With r2SCAN, we obtain for tetragonal Cd1 Cu2 Ge1 Te4 in I-42m, #121 ((001) plane strained biaxially by +2.4%) an energy relative to the unstrained structure of 5.841 meV atom⁻¹ and a direction-averaged in-plane stress σ_ip (positive for tension) of 1.369 GPa.

With PET-MAD-S 1.6 (machine-learned potential), we obtain for monoclinic Ba2 H3 N3 Sr4 in C2/m, #12 ((010) plane strained biaxially by +0.5%) an energy relative to the unstrained structure of 0.245 meV atom⁻¹ and a direction-averaged in-plane stress σ_ip (positive for tension) of 0.365 GPa.

Calculations on Sn4Ge5Si5 in R3m (+1% biaxial strain in the (0001) plane) with PET-OMat-S (machine-learned potential) yield an energy relative to the unstrained structure of 1.992 meV atom⁻¹ and a direction-averaged in-plane stress σ_ip (positive for tension) of 1.215 GPa.

With Stillinger-Weber (force field), we obtain for trigonal Hg5 Se5 Te1 Zn1 in P3, #143 ((0001) plane strained biaxially by +2%) an energy relative to the unstrained structure of 6.140 meV atom⁻¹ and a direction-averaged in-plane stress σ_ip (positive for tension) of 1.729 GPa.

Calculations on rhombohedral Ga1 In1 N2 in R3m, #160 (applied [11-20]–[1-100] shear of +1.2%) with GFN1-xTB (tight binding) yield an energy relative to the unstrained structure of 0.271 meV atom⁻¹ and a shearing stress (τ) of 0.492 GPa.

With SevenNet-l3i5 (machine-learned potential), we obtain for Ba3Tb2O5Cl2 in I4/mmm (-1.2% biaxial strain in the (110) plane) an energy relative to the unstrained structure of 2.460 meV atom⁻¹ and a direction-averaged in-plane stress σ_ip (positive for tension) of -1.596 GPa.

Calculations on MnCo in Pm-3m (+4.5% uniaxial strain along [001], other dimensions held) with MEAM (force field) yield an energy relative to the unstrained structure of 11.44 meV atom⁻¹ and a uniaxial stress (+ tensile, − compressive) of 6.723 GPa.

Calculations on rhombohedral Al1 Pt1 Sr2 in R3m, #160 ((0001) plane strained biaxially by +2.4%) with mBEEF (remark: doubtful) yield an energy relative to the unstrained structure of 8.229 meV atom⁻¹.